DFT results

At the HSEsol level, tetragonal Ag1 Ba1 Cu1 Se4 Si1 [I4̄, No. 82] shows a formation energy of -0.93 eV/atom.

According to r²SCAN+D4, La6(NH2)2As5 [C2/m] has a formation energy of -1.31 eV/atom.

According to r²SCAN+rVV10, orthorhombic Li2 S4 Sn1 Zn1 [Pmn2₁, No. 31] has a formation energy of -1.04 eV/atom.

At the r²SCAN+U level, FeInV2O8 [C2/m] shows a formation energy of -2.11 eV/atom.

According to r2SCAN meta-GGA, cubic Al23 Co21 Cu6 Si4 [P4̄3m, No. 215] has a formation energy of -0.43 eV/atom.

At the r2SCAN meta-GGA level, tetragonal ordered Cs₀.₅K₀.₅Si [I4₁/acd, No. 142] shows a formation energy of -0.12 eV/atom.

According to r2SCAN meta-GGA, monoclinic B1 Eu1 O3 [P2₁/c, No. 14] has a formation energy of -2.99 eV/atom.

At the r2SCAN meta-GGA level, trigonal N34 Sc39 [P3̄m1, No. 164] shows a formation energy of -2.03 eV/atom.

According to r2SCAN meta-GGA, monoclinic Al2 N4 Si1 Zn1 [Pc, No. 7] has a formation energy of -1.29 eV/atom.

According to r2SCAN meta-GGA, rhombohedral C3 N1 Ti4 [R3̄m, No. 166] has a formation energy of -1.25 eV/atom.

According to r2SCAN meta-GGA, orthorhombic Na2 O5 Ti2 [Ima2, No. 46] has a formation energy of -2.88 eV/atom. Measurements on Na2 O5 Ti2 (orthorhombic) find a formation enthalpy of -2513.7 kJ/mol, or -2.8948 eV/atom (298 K).

At the r²SCAN+rVV10 level, monoclinic Cs1 Cu1 Se3 Sn1 [C2/c, No. 15] shows a formation energy of -0.73 eV/atom.

At the r²SCAN+rVV10 level, cubic Cd6 Hg26 Pb1 Se32 [P4̄3m, No. 215] shows a formation energy of -0.28 eV/atom.

According to r2SCAN meta-GGA, NiPd2AlSi2 [Pnma] has a formation energy of -0.56 eV/atom.

At the r²SCAN+U level, triclinic Ni1 O4 V1 [P1̄, No. 2] shows a formation energy of -1.68 eV/atom.

At the r2SCAN meta-GGA level, orthorhombic Ce1 Co1 Ga1 [Pnma, No. 62] shows a formation energy of -0.43 eV/atom.